Simulation summary

HSE06 predicts that LuInS3 [R-3] has a net moment of 0.0 μB/atom. r²SCAN predicts that beryllium diphosphate [Pmn2_1] has a net moment of 0.0 μB/atom.